{"compound": "Bi2LaSb2 (110)", "space_group": "Cmcm", "system": "8.8 Å film", "method": "DFT (PBEsol)", "average nearest-neighbour interatomic distance [Å]": 3.099, "distance between the top and bottom atomic planes of the slab [Å]": 8.231, "smallest interatomic separation [Å]": 3.008}
{"compound": "AuCuSi2", "space_group": "P2/m", "method": "DFT (PBEsol)", "DOS near EF (about ±0.4 eV) [states/eV per atom]": 0.166}
{"compound": "Y5Pd2Ag", "space_group": "Fmmm", "system": "neutral Pd vacancy, 32-atom cell", "method": "DFT (r2SCAN)", "mean outward NN displacement Δr around the defect [Å]": 0.008, "max. displacement of host atoms [Å]": 0.056}
{"compound": "Co4SnSb12", "space_group": "Im-3", "system": "neutral Co vacancy, 34-atom cell, from the pure elements", "method": "optB86b-vdW", "remark": "doubtful: it includes the strain energy of another functional's geometry", "energy of formation [eV]": 1.6}
{"compound": "CaF6Mn", "space_group": "Fm-3m", "method": "DFT (r2SCAN)", "net magnetic moment μ [Bohr magnetons per atom]": 0.4}
{"compound": "PdPt4S8", "space_group": "R-3m", "system": "neutral sulfur monovacancy (3-fold site), 26-atom cell, from the pure elements", "method": "r²SCAN-L", "remark": "doubtful: it includes the strain energy of another functional's geometry", "energy of formation [eV]": 2.0}
{"compound": "Pt5S3Se6Te", "space_group": "P3m1", "method": "HSE06+D3(BJ)", "DOS near EF (about ±0.4 eV) [states/eV per atom]": 0.186}
{"compound": "ClF2K (11-20)", "space_group": "R-3m", "system": "10.8 Å film", "method": "r²SCAN+D3(BJ)-ATM", "E_surf [J/m²]": 0.2}